Calculated properties

Q: What does DFT-LDA give for rock-salt MgO with 1 B for Mg and 1 N for O in 16 formula units (lowest arrangement found, stress-free, space group Cm, pseudocubic axes a ≤ b ≤ c) (remark: the same calculation in r2SCAN+rVV10 missed its lab check)?
A: The frequency of the a-polarised soft phonon is 416 cm-1, the soft-mode frequency (E ∥ b) is 442 cm-1, the c-axis soft-mode frequency is 442 cm-1, the soft-mode share of the a-axis lattice permittivity is 0.11, the soft-mode fraction of the ionic dielectric constant along b is 0.11 and the soft-mode fraction of the ionic dielectric constant along c is 0.11.

Q: What does DFT (PBEsol) give for Sc-substituted BaZrO3 perovskite (2 Sc replacing Zr, 1 O vacancy, 8-f.u. cell) (lowest-total-energy arrangement found, relaxed lattice and positions, Amm2, c ≥ b ≥ a in pseudocubic axes) (remark: the same calculation in r2SCAN+rVV10 missed its lab check; functionals disagree on whether it's polar; its symmetry isn't settled)?
A: The frequency of the a-polarised soft phonon is 116 cm-1, the soft-mode frequency (E ∥ b) is 116 cm-1, the c-axis soft-mode frequency is 97 cm-1, the soft-mode share of the a-axis lattice permittivity is 0.16, the soft-mode fraction of the ionic dielectric constant along b is 0.16 and the soft-mode fraction of the ionic dielectric constant along c is 0.32.